Simulation summary

Sr2CuAgN in P4/mmm / DFT-r2SCAN / average Bader volume of Sr: 19.5 Å^3 / average Bader volume of Cu: 19.2 Å^3 / average Bader volume of Ag: 34.8 Å^3 / average Bader volume of N: 15.8 Å^3
Pb$_{2}$SbI in R-3m, #166 / r2SCAN+rVV10 / average Bader volume of Pb: 29.6 Å^3 / average Bader volume of Sb: 38.0 Å^3 / average Bader volume of I: 45.1 Å^3
V-W-Ru compound V$_{2}$WRu$_{3}$ in P4/mmm, #123 / DFT-r2SCAN / average Bader volume of V: 8.9 Å^3 / average Bader volume of W: 15.3 Å^3 / average Bader volume of Ru: 16.6 Å^3
vanadium chromium gallium carbide (V$_{2}$Cr$_{4}$Ga$_{3}$C$_{3}$) in C2/c, #15 / DFT-r2SCAN / average Bader volume of V: 9.3 Å^3 / average Bader volume of Cr: 9.7 Å^3 / average Bader volume of Ga: 16.8 Å^3 / average Bader volume of C: 10.0 Å^3